Q: What does DFT-LDA give for Ru on the Sc site in wolframite-type ScNbO4 (1 out of 4)?
A: The calculated energy separation between the highest filled and lowest empty states is 0.000 eV.

Task: estimate the HSE06 hybrid DFT result for Ge on the As site (site 1 of 3) in Ga8PAs7 in R3 (1 out of 14).
Answer: calculated energy separation between the highest filled and lowest empty states 0.000 eV

Q: What does HSE06 hybrid DFT give for C substituting for N (site 1 of 2) in Ti4AlN3 in P63/mmc (16.7% C)?
A: The calculated energy separation between the highest filled and lowest empty states is 0.000 eV.

Task: estimate the r2SCAN meta-GGA result for In2BiSbTe4 in P2/m.
Answer: calculated energy separation between the highest filled and lowest empty states 0.000 eV

Q: What does HSE06 hybrid DFT give for InGa5BAs7 in R3m?
A: The calculated energy separation between the highest filled and lowest empty states is 0.017 eV.

Q: What does HSE03 give for NbTe4 in C2/c?
A: The calculated energy separation between the highest filled and lowest empty states is 0.000 eV.

Task: estimate the HISS result for Ta substituting for Hf in YAgHfS4 in Imma (12.5% Ta).
Answer: calculated energy separation between the highest filled and lowest empty states 1.311 eV, total magnetic moment per cell 1 μ_B and largest single-site spin moment (m_max) 0.583 μ_B

Q: What does HSE06 hybrid DFT give for In on the Mg site in MgScZrIr in F-43m (1 out of 8)?
A: The calculated energy separation between the highest filled and lowest empty states is 0.000 eV.

Q: What does SCAN+rVV10 give for SnPt4S7Se3 in P3m1?
A: The calculated energy separation between the highest filled and lowest empty states is 0.097 eV.

Q: What does AM05 give for neutral antisite Sb on the In sublattice (site 3 of 4) in In4Al4As5Sb3 in Cm (supercell of 32 atoms)?
A: The calculated energy separation between the highest filled and lowest empty states is 0.000 eV.

Q: What does r2SCAN meta-GGA give for neutral antisite Te on the Zn sublattice (next to 4 Te) in Zn2SeTe in Pmm2 (supercell of 24 atoms)?
A: The calculated energy separation between the highest filled and lowest empty states is 0.000 eV.

Q: What does HSE06 hybrid DFT give for Ba2ZnSn in Fm-3m (remark: doubtful)?
A: The calculated energy separation between the highest filled and lowest empty states is 0.145 eV.

Q: What does DFT (PBEsol) give for Cl on the S site (4-fold site) in Ba2Cu3VS6 in C2/c (1 out of 12)?
A: The calculated energy separation between the highest filled and lowest empty states is 0.075 eV.

Task: estimate the DFT-LDA result for Re on the Sn site in Sr2SnO4 in Cmce (1 out of 4).
Answer: calculated energy separation between the highest filled and lowest empty states 0.541 eV

Q: What does r2SCAN+D3(BJ) give for In4Al3As4Sb3 in Cm?
A: The calculated energy separation between the highest filled and lowest empty states is 0.000 eV.

Q: What does DFT-LDA give for Ga5Al2Sb7 in Cm?
A: The calculated energy separation between the highest filled and lowest empty states is 0.174 eV.

Q: What does SOGGA give for a neutral In vacancy defect (site 2 of 2) in InGa3Sb4 in R3m (supercell of 48 atoms)?
A: The calculated energy separation between the highest filled and lowest empty states is 0.000 eV.

Q: What does PBEsol+D3 give for a neutral As vacancy defect (site 2 of 5) in InGa4As5 in Cm (supercell of 30 atoms)?
A: The calculated energy separation between the highest filled and lowest empty states is 0.000 eV.

Q: What does HISS give for Ge substituting for Al (site 1 of 3) in InGa4Al3Se8 in P3m1 (1 in 12)?
A: The calculated energy separation between the highest filled and lowest empty states is 0.000 eV.

Task: estimate the GAM result for GeBiTe3 in P-1.
Answer: calculated energy separation between the highest filled and lowest empty states 0.000 eV

Task: estimate the HSE06 hybrid DFT result for Ca on the Hg site in tiemannite (HgSe) (1 out of 16).
Answer: calculated energy separation between the highest filled and lowest empty states 0.069 eV

Q: What does HSE06 hybrid DFT give for neutral antisite Sn on the Mn sublattice (site 1 of 2) in MgMn2SnO6 in R3 (supercell of 40 atoms)?
A: The calculated energy separation between the highest filled and lowest empty states is 1.199 eV, the total magnetic moment per cell is 29 μ_B and the largest single-site spin moment (m_max) is 4.260 μ_B.

Q: What does DD-RSH-CAM give for Sn on the As site (site 3 of 3) in Al6P2As3Sb in P3m1 (1 out of 9)?
A: The calculated energy separation between the highest filled and lowest empty states is 0.000 eV.

Task: estimate the r2SCAN meta-GGA result for a neutral As vacancy defect (site 4 of 8) in In7AlAs8 in R3m (supercell of 48 atoms) (remark: doubtful: the moment doesn't fit the electron count, so bands are partly filled on this k-mesh).
Answer: calculated energy separation between the highest filled and lowest empty states 0.000 eV

Q: What does DFT-LDA give for P on the N site (next to 4 Al) in WMoAl2N4 in P3m1 (1 out of 16)?
A: The calculated energy separation between the highest filled and lowest empty states is 0.000 eV.

Q: What does DFT (PBEsol) give for Co on the Ge site in stannite Cu2HgGeS4 (1 out of 5)?
A: The calculated energy separation between the highest filled and lowest empty states is 0.000 eV.

Q: What does r2SCAN meta-GGA give for Ru on the In site (site 2 of 6) in In6Al2P7Sb in R3m (1 out of 18) (remark: doubtful: the moment doesn't fit the electron count, so bands are partly filled on this k-mesh)?
A: The calculated energy separation between the highest filled and lowest empty states is 0.000 eV.

Task: estimate the r2SCAN meta-GGA result for Ce on the Pu site in Na3PuO4 in Fmmm (1 out of 4).
Answer: calculated energy separation between the highest filled and lowest empty states 0.137 eV

Q: What does HSE06 hybrid DFT give for P on the O site in LiH2OCl in Pmma (1 out of 8)?
A: The calculated energy separation between the highest filled and lowest empty states is 2.739 eV, the total magnetic moment per cell is 1 μ_B and the largest single-site spin moment (m_max) is 0.403 μ_B.

Task: estimate the HSE06 hybrid DFT result for NaSr2RuO6 in P21/c.
Answer: calculated energy separation between the highest filled and lowest empty states 1.049 eV and largest single-site spin moment (m_max) 0.559 μ_B

Task: estimate the rev-vdW-DF2 result for Br on the Se site (next to 1 Hf and 2 Sn) in Hf2ZrSn2Se10 in P-1 (1 out of 20).
Answer: calculated energy separation between the highest filled and lowest empty states 0.000 eV

Q: What does BEEF-vdW give for Re substituting for Si in hexagonal WSi2 in P6222 (1 in 18)?
A: The calculated energy separation between the highest filled and lowest empty states is 0.000 eV.